When Li3AlH6 in R-3 (+3% uniaxial strain along [0001], other dimensions held) is calculated with HSE06@PBE, the calculated smallest direct gap is 4.831 eV.

When a two-dimensional structure of WMoTe$_4$ (-0.75% in-plane biaxial strain) is calculated with LDA, the lowest optical phonon at the zone centre (negative if imaginary) is 76.42 cm⁻¹.

When monoclinic Al$_5$Cu$_3$ in #6 is calculated with MACE-MPA-0 (machine-learned potential), the volume is 14 Å³/atom.

We ran PBE on tetragonal Ni$_3$Mn in #123 (uniaxial strain ∥ [001]: +1.6%) and found that its magnetic moment is 0.0 μB/atom. As measured, unstrained Ni3Mn (Cu3Au(L1_2) type, ordered, Pm-3m) has a saturation moment per atom of 1.1 μB (extrapolated to 0 K, highest reported value).